formula	space group	system	method	remark	result
rhombohedral NbMo4	R-3m	in the unit cell of VMo4	LDA	-	density of states within about 0.2 eV of the Fermi level 0.497 states/eV per atom
tetragonal SnAuAgIn	I-4m2	-	AM05	-	density of states within about 0.2 eV of the Fermi level 0.366 states/eV per atom
CdFe2SiP	I4mm	-	vdW-DF-cx	-	density of states within about 0.2 eV of the Fermi level 0.813 states/eV per atom
ZrAlGa2	P4/mmm	-	r2SCAN	-	density of states within about 0.2 eV of the Fermi level 0.421 states/eV per atom; mean Fermi velocity 7.552 10⁵ m/s
orthorhombic W2IrNi	Pmmm	in the unit cell of W2IrPt	PBEsol	-	density of states within about 0.2 eV of the Fermi level 0.798 states/eV per atom; mean Fermi velocity 3.465 10⁵ m/s; Drude plasma energy (mean over directions) 5.456 eV; resistivity times mean free path, ρλ (mean over directions) 8.886 10⁻¹⁶ Ω m²
cubic WN	Pm-3m	-	mBEEF	-	density of states within about 0.2 eV of the Fermi level 0.259 states/eV per atom
monoclinic Ni4AgSb	C2/m	-	SOGGA	-	density of states within about 0.2 eV of the Fermi level 0.836 states/eV per atom
rhombohedral ordered Sn0.3Ge0.7	R3m	-	PBEsol+SOC	-	density of states within about 0.2 eV of the Fermi level 0.109 states/eV per atom
tetragonal Zr2VRh	P4/mmm	in the unit cell of Ta2VRh	rSCAN	-	density of states within about 0.2 eV of the Fermi level 1.013 states/eV per atom; mean Fermi velocity 3.579 10⁵ m/s
HfCuZn4	P6/mmm	-	HSE06	-	density of states within about 0.2 eV of the Fermi level 0.329 states/eV per atom
W2Cu3Zn	P4/mmm	on the lattice of W2Ir3Zn	HISS	-	density of states within about 0.2 eV of the Fermi level 0.319 states/eV per atom
HfMoTi2N4	Pmmm	-	r2SCAN	-	density of states within about 0.2 eV of the Fermi level 0.432 states/eV per atom
trigonal Ta2CuCS2	P3m1	-	TM	-	density of states within about 0.2 eV of the Fermi level 0.227 states/eV per atom
tetragonal Sc2PdCu	P4/mmm	in the unit cell of Sc2PdAg	rMS-RPBEl	-	density of states within about 0.2 eV of the Fermi level 0.781 states/eV per atom; mean Fermi velocity 4.783 10⁵ m/s
cubic TiIrHgAl	F-43m	-	BLYP	-	density of states within about 0.2 eV of the Fermi level 0.599 states/eV per atom; mean Fermi velocity 2.707 10⁵ m/s
orthorhombic Ta2NbWMo2	Cmmm	-	optPBE-vdW	-	density of states within about 0.2 eV of the Fermi level 0.674 states/eV per atom
cubic AuMgBi	F-43m	at a pressure of 3 GPa	WC	-	density of states within about 0.2 eV of the Fermi level 0.235 states/eV per atom; mean Fermi velocity 8.664 10⁵ m/s
Zr2VN3	Immm	-	AM05	-	density of states within about 0.2 eV of the Fermi level 0.544 states/eV per atom; spin polarisation near the Fermi level 29.70 %; largest spin moment on one atom 1.243 μB
NbZrC	P3m1	-	HSE06	-	density of states within about 0.2 eV of the Fermi level 0.877 states/eV per atom; mean Fermi velocity 3.088 10⁵ m/s
1T-TiTe2	P-3m1	on the lattice of TaTe2	vdW-DF2	-	density of states within about 0.2 eV of the Fermi level 0.525 states/eV per atom; mean Fermi velocity 2.940 10⁵ m/s
monoclinic Fe2CoPt3	P2/m	-	r2SCAN	-	density of states within about 0.2 eV of the Fermi level 0.605 states/eV per atom; spin polarisation near the Fermi level -57.30 %; largest spin moment on one atom 3.336 μB
hexagonal CuInSn	P6_3mc	-	HSE06	-	density of states within about 0.2 eV of the Fermi level 0.381 states/eV per atom
orthorhombic Sr2IrRuFe2Si4	C222	-	r2SCAN	-	density of states within about 0.2 eV of the Fermi level 0.443 states/eV per atom; spin polarisation near the Fermi level -27.18 %
monoclinic CuInPd	P2_1/m	-	HSEsol	-	density of states within about 0.2 eV of the Fermi level 0.203 states/eV per atom
cubic NbCo4Al	F-43m	-	HSE06	-	density of states within about 0.2 eV of the Fermi level 0.553 states/eV per atom
trigonal AgZr	P-3m1	-	HSE06	doubtful: it relaxed to a cell whose proportions differ from the given one's by over 8%	density of states within about 0.2 eV of the Fermi level 0.507 states/eV per atom; mean Fermi velocity 3.383 10⁵ m/s
Ti3HfC3N	Amm2	-	OFR2	-	density of states within about 0.2 eV of the Fermi level 0.227 states/eV per atom
rhombohedral Cu3S2	R32	in the unit cell of Pd3S2	HISS	-	density of states within about 0.2 eV of the Fermi level 0.776 states/eV per atom
VFeCoSi	F-43m	on the lattice of VFeCoGa	optB88-vdW+SOC	-	density of states within about 0.2 eV of the Fermi level 0.539 states/eV per atom; largest spin moment on one atom 1.040 μB; largest orbital moment on one atom, in size 0.025 μB
tetragonal Y2CuO2	I4/mmm	-	PBEsol	-	density of states within about 0.2 eV of the Fermi level 0.224 states/eV per atom; shear modulus (Hill average) 29.03 GPa; Young's modulus (Hill average) 77.84 GPa; elastic constant C11 148.2 GPa; elastic constant C12 70.78 GPa; elastic constant C13 42.51 GPa
AgLaPtAu	R3m	-	HSE12s	-	density of states within about 0.2 eV of the Fermi level 0.290 states/eV per atom; mean Fermi velocity 7.200 10⁵ m/s
rhombohedral Ti2GeC	R-3m	-	HSE06	-	density of states within about 0.2 eV of the Fermi level 0.406 states/eV per atom; mean Fermi velocity 4.571 10⁵ m/s